Computed values

- CaNbIr2Al in I-4m2, #119, Ge_Al, site fraction 1/5: r2SCAN average DOS within approximately ±0.4 eV of the Fermi level 0.697 states/eV per atom